Cd2ZnTe3 [C2]
functional: PET-MAD-S 1.6 (machine-learned potential)
remark: without LO-TO splitting
highest-frequency Γ mode without LO–TO splitting: 172 cm-1

Ni₁₂AlAs₃ [P4/mmm], cobalt-on-nickel substitution (site 3 of 5), doped with 8.33% cobalt
functional: HSE06 hybrid DFT
density of states within about 0.4 eV of the Fermi energy: 0.193 states/eV per atom
spin polarization around the Fermi energy: 43.12 %
net magnetic moment of the simulation cell (spin only): 8.806 μB
highest spin moment of any atom: 1.852 μB

Os₂B₃ [P6₃/mmc], (101̄0) surface plane, 10.1 Å thick
functional: HSE06 hybrid DFT
workfunction: 5.23 eV

BaRh2In5 [Immm], (010) surface, 7.8 Å film
functional: r2SCAN meta-GGA
surface energy γ: 0.88 J/m²

Cr3Si-type Ti₃Pt
functional: HSE12
density of states within about 0.4 eV of the Fermi energy: 0.761 states/eV per atom

Cs₂KIrBr₆ [Fm3̄m], arsenic-on-iridium substitution, site fraction 1/4
functional: r2SCAN meta-GGA
calculated width of the largest electronic gap close to EF: 1.919 eV
calculated electronic gap between occupied and empty levels: 1.919 eV

Au₅CuSn₆ [P3̄1m], (101̄0) surface plane, 19.3 Å thick
functional: DFT-LDA
calculated energy gap: 0.00 eV

Rh6In3B2Sn2 [P-62m], neutral In-on-Sn antisite, 26-atom cell
functional: optB88-vdW
density of states within about 0.4 eV of the Fermi energy: 0.382 states/eV per atom

Ta₅Rh₄Pt [P4/mmm], (101) surface plane, 8.4 Å thick
functional: HSE06 hybrid DFT
density of states within about 0.2 eV of the Fermi energy: 0.520 states/eV per atom

Ga₄B₄P₅TeSb₂ [P1], mid pair
functional: r2SCAN meta-GGA
remark: doubtful: the reference from which the result counts may be unsound
pair interaction energy E_int (negative values indicate attraction): 0.268 eV

SnBGe₁₀ [P1], near configuration
functional: HSE06 hybrid DFT
remark: doubtful: it includes the strain energy of another functional's geometry
pair interaction energy E_int (negative values indicate attraction): 0.119 eV

Sc₅Ru₄Au [P4/mmm], (110) surface plane, 6.8 Å thick
functional: DFT-LDA
remark: doubtful: it includes the strain energy of another functional's geometry
surface energy γ: 2.28 J/m²

CdZn₅SSe₅ [P3m1]
functional: HSE06 hybrid DFT
calculated width of the largest electronic gap close to EF: 2.336 eV
calculated electronic gap between occupied and empty levels: 2.336 eV

Pb2CdSe3 [P-3m1], (10-10) surface, 14.6 Å film
functional: HSE06 hybrid DFT
surface energy γ: 0.32 J/m²

GeSi₃C₃Sn [P1], nitrogen-on-carbon substitution (site 6 of 6), site fraction 1/12
functional: HSE06 hybrid DFT
density of states within about 0.4 eV of the Fermi energy: 0.088 states/eV per atom

Nb₃Al₂ [P4/mbm], (100) surface plane, 7.0 Å thick
functional: HSE06 hybrid DFT
calculated energy gap: 0.00 eV

MgIn₂Se₄ [I4̄2m], (101) surface plane, 20.7 Å thick
functional: HSE06 hybrid DFT
surface energy γ: 0.44 J/m²

Hg₃Zn₂SeTe₄ [Imm2], (010) surface plane, 6.6 Å thick
functional: HISS
EA: 3.77 eV

CdZn₃S₃Se [Pmm2], tellurium-on-selenium substitution, site fraction 1/4
functional: DD-r²SCANH
calculated width of the largest electronic gap close to EF: 2.775 eV
calculated electronic gap between occupied and empty levels: 2.775 eV

MoRu₂Co [P6̄m2]
functional: r2SCAN meta-GGA
E_form: 0.16 eV atom⁻¹

VCr2C2 [Cmc21]
functional: DFT (PBEsol)
calculated energy gap: 0.00 eV

Sn2PtS6 [C2/m], sheet, 2 layers
functional: rev-vdW-DF2
cleaving energy: 0.39 J/m²

WMoO6 [Pm], sheet, 1 layer
functional: HSE06@PBE
calculated energy gap: 2.87 eV

Ca₂WO₅ [C2], (001) surface plane, 5.4 Å thick
functional: BLYP
calculated minimum vertical band gap: 3.634 eV

Mg₂InRu₃Co₆C₃ [C2/m]
functional: PET-OMat-S (machine-learned potential)
E_form: -0.04 eV atom⁻¹

RbCuTe₃ [C2/c], zinc-on-copper substitution, site fraction 1/6
functional: r²SCAN+SOC
remark: doubtful: it includes the strain energy of another functional's geometry
substitutional energy: -0.46 eV

SrCaCu₂As₂ [P3̄m1], (112̄0) surface plane, 4.2 Å thick
functional: HSE06 hybrid DFT
calculated energy gap: 1.44 eV

Ti₄VPd₃ [P4/mmm], neutral palladium vacancy (site 2 of 2), 32-atom cell, μi = μi(pure element)
functional: PET-OMat-S (machine-learned potential)
formation energy: 2.36 eV

In3Ga2P2As3 [C2]
functional: r2SCAN meta-GGA
a-axis lattice constant: 5.836 angstrom
unit-cell parameter b: 29.41 angstrom
lattice constant c: 4.122 angstrom
theoretical density: 5.110 g/cm3
average nearest-neighbor distance: 2.510 angstrom
average bond length from Ga to its 4 closest atoms: 2.466 angstrom

Sr₄PSbI₂ [P2/m]
functional: SCAN
calculated energy gap: 1.42 eV

Al₂YBiO₆ [Cm]
functional: HSE06 hybrid DFT
remark: doubtful: the cell and its end members may not have kept one structure
E_mix (ref. AlBiO₃ and AlYO₃, both C2/m): 41.63 meV atom⁻¹

AgS₂ [Pa3̄], (001) surface plane, 9.2 Å thick
functional: r2SCAN meta-GGA
average nearest-neighbor distance: 2.210 angstrom
film thickness measured between the outermost atomic centers: 7.381 angstrom
separation of the closest pair of atoms: 2.004 angstrom